AgBO2 (No. 15) was studied in PBEsol (remark: without LO-TO splitting), where its highest optical phonon frequency at Γ equals 1221 1/cm.

Within SevenNet-0 (machine-learned potential), CrFeSi (F-43m) (remark: without LO-TO splitting) is found to have a highest optical phonon frequency at Γ of 372 1/cm.

Within PET-OMAD-S (machine-learned potential), RbAgHgTe2 (No. 12) (remark: without LO-TO splitting) is found to have a highest optical phonon frequency at Γ of 148 1/cm.

Within EAM (force field), Zr2Co2Au (No. 127) (remark: doubtful: it relaxed to a cell whose proportions differ from the given one's by over 8%; without LO-TO splitting) is found to have a highest optical phonon frequency at Γ of 276 1/cm.

Within PBEsol, Co2Sb3 (No. 167) (remark: without LO-TO splitting) is found to have a highest optical phonon frequency at Γ of 258 1/cm.

Within PET-OMat-S (machine-learned potential), ScAuGa (No. 194) (remark: without LO-TO splitting) is found to have a highest optical phonon frequency at Γ of 256 1/cm.

Mg2RhSi (No. 194) was studied in MACE-MPA-0 (machine-learned potential) (remark: without LO-TO splitting), where its highest optical phonon frequency at Γ equals 320 1/cm.

Nb4B2SnGe (P-6m2) was studied in PBEsol (remark: without LO-TO splitting), where its highest optical phonon frequency at Γ equals 633 1/cm.

Within PBEsol, Zr3MnAl3Si2 (No. 189) (remark: without LO-TO splitting) is found to have a highest optical phonon frequency at Γ of 387 1/cm.

Pt2Pd5 (C2/m) was studied in PBEsol (remark: without LO-TO splitting), where its highest optical phonon frequency at Γ equals 215 1/cm.

Within PBEsol, La2PtAl6Si4 (No. 166) (remark: without LO-TO splitting) is found to have a highest optical phonon frequency at Γ of 378 1/cm.

Within PET-OMat-S (machine-learned potential), In3AsS3 (No. 8) (remark: without LO-TO splitting) is found to have a highest optical phonon frequency at Γ of 323 1/cm.

Within PBEsol, KScTi2O6 (No. 15) (remark: without LO-TO splitting) is found to have a highest optical phonon frequency at Γ of 881 1/cm.

Within r2SCAN, CoCu7 (No. 11) (remark: doubtful; without LO-TO splitting) is found to have a highest optical phonon frequency at Γ of 269 1/cm.

MgCuAs (No. 156) was studied in PET-OMat-S (machine-learned potential) (remark: without LO-TO splitting), where its highest optical phonon frequency at Γ equals 324 1/cm.

Within PBEsol, YHfN2 (No. 166) (remark: without LO-TO splitting) is found to have a highest optical phonon frequency at Γ of 561 1/cm.